Simulation summary

Calculations on ordered Cs₀.₅Na₀.₅TlBr₄ [#82] with r²SCAN+rVV10 yield an electron density of states mass of 0.51 m_e, an effective density of conduction states at 300 K of 9e+18 per cm³, a distance to the next conduction band of 0.79 eV, a hole mass of 4.3 m_e, a hole density of states mass of 6.9 m_e and an effective density of valence states at 300 K of 4.6e+20 per cm³. With r²SCAN+rVV10, we obtain for CsBSe₃ [#9] an electron density of states mass of 2.8 m_e, an effective density of conduction states at 300 K of 1.2e+20 per cm³, a distance to the next conduction band of 0.00 eV, a hole mass of 1.4 m_e, a hole density of states mass of 2.0 m_e and an effective density of valence states at 300 K of 7.1e+19 per cm³. With r2SCAN meta-GGA, we obtain for TlPu2O6 [P-31m] an electron density of states mass of 1.3 m_e, an effective density of conduction states at 300 K of 3.5e+19 per cm³, a distance to the next conduction band of its spin of 0.82 eV, a distance to the conduction bottom of the other spin of 0.39 eV, a hole mass of 5.2 m_e and a hole density of states mass of 7.8 m_e. Calculations on AgLiNa₂Cl₄ [#74] with r2SCAN meta-GGA yield an electron density of states mass of 0.41 m_e, an effective density of conduction states at 300 K of 6.5e+18 per cm³, a distance to the next conduction band of 1.18 eV, a hole mass of 3.2 m_e, a hole density of states mass of 8.8 m_e and an effective density of valence states at 300 K of 6.6e+20 per cm³. Calculations on Rb₂Co(SO₄)₂·6H₂O [#14] with r²SCAN+U yield an electron density of states mass of 22 m_e, an effective density of conduction states at 300 K of 2.6e+21 per cm³, a distance to the next conduction band of its spin of 0.00 eV, a distance to the conduction bottom of the other spin of 0.94 eV, a hole density of states mass of 15 m_e and an effective density of valence states at 300 K of 1.5e+21 per cm³. With r2SCAN meta-GGA, we obtain for ThVO4Br [C2/m] an electron density of states mass of 7.2 m_e, an effective density of conduction states at 300 K of 4.9e+20 per cm³, a distance to the next conduction band of 0.01 eV, a hole mass of 1.1 m_e, a hole density of states mass of 8.7 m_e and an effective density of valence states at 300 K of 6.4e+20 per cm³. Calculations on C₁₇H₁₆N₂ [#80] with r²SCAN+rVV10 yield an electron density of states mass of 14 m_e, an effective density of conduction states at 300 K of 1.3e+21 per cm³, a distance to the next conduction band of 0.00 eV, a hole mass of 5.3 m_e, a hole density of states mass of 8.3 m_e and an effective density of valence states at 300 K of 6e+20 per cm³. With r2SCAN meta-GGA, we obtain for CuPt-ordered Ga₀.₅Al₀.₅As an electron density of states mass of 0.097 m_e, an effective density of conduction states at 300 K of 7.6e+17 per cm³, a distance to the next conduction band of 1.07 eV, a hole mass of 0.44 m_e, a hole density of states mass of 1.3 m_e and an effective density of valence states at 300 K of 3.9e+19 per cm³.